DFT results

crystal	symmetry	case	theory	result
rhombohedral SrBa2H3O3Br3	R3, #146	[11-20] axis strained by +2%, remaining dimensions unchanged	DFT (PBEsol)	lowest optical phonon at the zone centre (negative if imaginary) 38.37 cm⁻¹; mean electronic relative permittivity 3.306; long-wavelength refractive index (mean over directions) 1.818
tetragonal AgCu3	I4/mmm, #139	-	DFT (PBEsol)	lowest optical phonon at the zone centre (negative if imaginary) 126.8 cm⁻¹